- Zr3C2N [P-3m1]: r²SCAN calculated band gap 0.00 eV
- spinel CdIn2S4: r2SCAN+rVV10 formation energy -0.82 eV/atom
- Ag24OS7F8 [R3]: HSE06 calculated band gap 1.04 eV
- rock-salt BaO: HSE06 (remark: or more) least vertical distance from the electrons' band to the next, near its edge, in HSE06 3 eV